SbAlNAs (#156) by MACE-MPA-0 (machine-learned potential) -> Hill shear modulus 18.01 GPa, Young's modulus (Voigt–Reuss–Hill average) 49.79 GPa, elastic tensor component C11 115.9 GPa, elastic tensor component C12 81.19 GPa, elastic tensor component C13 35.22 GPa, elastic tensor component C33 108.9 GPa
AlInGa2Sb4 (#156), 1:1 superlattice by PET-OMat-S (machine-learned potential) -> Hill shear modulus 23.38 GPa, Young's modulus (Voigt–Reuss–Hill average) 59.15 GPa, elastic tensor component C11 74.39 GPa, elastic tensor component C12 29.43 GPa, elastic tensor component C13 20.35 GPa, elastic tensor component C33 88.72 GPa
PdPtGeSi (#6), 1:1 superlattice by PET-MAD-S 1.6 (machine-learned potential) -> Hill shear modulus 59.38 GPa, Young's modulus (Voigt–Reuss–Hill average) 156.6 GPa, highest Gamma-point phonon wavenumber of the calculated cell 345.4 cm⁻¹
Al2SbAs (#115), 2:2 superlattice by PET-OMAD-S (machine-learned potential) -> Hill shear modulus 30.31 GPa, Young's modulus (Voigt–Reuss–Hill average) 77.37 GPa
Mg3Sb2As2P2 (Cmm2), 1 + 1 superlattice by PET-OMAD-S (machine-learned potential) -> Hill shear modulus 9.31 GPa, Young's modulus (Voigt–Reuss–Hill average) 26.24 GPa, highest Gamma-point phonon wavenumber of the calculated cell 293.2 cm⁻¹, Poisson's ratio (Voigt–Reuss–Hill average) 0.409, longitudinal sound velocity vl (polycrystalline) 4.037 km/s, polycrystalline transverse sound velocity 1.585 km/s
Fe2PtB3 (#63) by MACE-MPA-0 (machine-learned potential) (remark: not the ground state; doubtful: it relaxed to a cell whose proportions differ from the given one's by over 8%) -> Hill shear modulus 32.32 GPa, Young's modulus (Voigt–Reuss–Hill average) 92.83 GPa, highest Gamma-point phonon wavenumber of the calculated cell 738.6 cm⁻¹
Zn4TeSeS2 (P-4m2), 1 + 1 superlattice by Stillinger-Weber (force field) -> Hill shear modulus 35.17 GPa, Young's modulus (Voigt–Reuss–Hill average) 93.41 GPa, elastic tensor component C11 153.2 GPa, elastic tensor component C12 59.39 GPa, elastic tensor component C13 70.35 GPa, elastic tensor component C33 112.7 GPa
YNiIr (#74), 1:1 superlattice by PET-OMat-S (machine-learned potential) -> Hill shear modulus 61.49 GPa, Young's modulus (Voigt–Reuss–Hill average) 162.6 GPa, highest Gamma-point phonon wavenumber of the calculated cell 253.3 cm⁻¹, Poisson's ratio (Voigt–Reuss–Hill average) 0.322, longitudinal sound velocity vl (polycrystalline) 4.564 km/s, polycrystalline transverse sound velocity 2.337 km/s